{"compound": "Mo (110), bare", "system": "reaction MoO2Cl2 → MoO2Cl* + Cl* at a full inhibitor layer of HCOOH (bound by HCOOH → CHO2* + ½ H2; 7.2 per nm²), 1.54 nm² cell", "method": "r2SCAN+rVV10", "shorter reacting Mo-Cl distance at the transition state [Å]": 2.49, "longer active Mo-Cl distance in the transition state [Å]": 3.23}